PBEsol on r2SCAN geometries gives Sb replacing Ru at the I_1 fault, (0001) plane, in ruthenium (P63/mmc) (remark: not checked against measurements; the reference site may not be converged) an E_seg at the site nearest the fault plane, negative for binding of -0.517 eV.